Simulation summary

TiTaRe2 [Fm-3m], W substituting for Ti, 1 in 8 / DFT-PBE / near-Fermi-level density of states (DOS, window half-width ≈ 0.4 eV) 0.474 states/eV per atom
zinc-blende CdTe [F-43m], Cu substituting for Cd, 1 in 16 / DFT-PBEsol / lattice parameter along the a axis 6.445 Å / average distance from the dopant site to its 4 nearest neighbors 2.562 Å / change in cell volume per atom -2.356 %